Simulation summary

compound  space group  case  theory  remark  result
Cd5Zn2SSe6  R3m  neutral Cd vacancy (site 5 of 5), 42-atom simulation cell, with respect to the elemental phases  DFT (LDA)  doubtful: it includes the strain energy of another functional's geometry  E_f 3.42 eV
HgZnTe2  R3m  (11-20) surface, 11.3 Å film  DFT (LDA)  doubtful: it includes the strain energy of another functional's geometry  E_surf 0.30 J/m^2
AuInTe2  R3m  -  DFT (LDA)  doubtful  D(E) averaged from about 0.4 eV below to about 0.4 eV above E_F 0.220 states/eV per atom
GeSiO4  C2  -  DFT (PBEsol)  -  lattice parameter a 8.911 Å; b-axis lattice constant 5.044 Å; lattice parameter c 8.420 Å
TiWCP  R3m  -  rVV10  -  D(E) averaged from about 0.2 eV below to about 0.2 eV above E_F 0.520 states/eV per atom; average band velocity magnitude at E_F 3.922 10⁵ m/s
HfZrSe2Te2  P2/m  two-dimensional crystal, 2 layers thick  DFT (LDA)  -  D(E) averaged from about 0.2 eV below to about 0.2 eV above E_F 0.150 states/eV per atom
K4NaCl5 (001)  I4/m  d_slab = 6.1 Å  MACE-MPA-0 (machine-learned potential)  -  E_surf 0.14 J/m^2
HfSn2Te3S2Se  -  two-dimensional crystal  PET-OMat-S (machine-learned potential)  -  mixing energy relative to isostructural HfSn2S5Se and HfSn2Te5Se sheets -20.26 meV per atom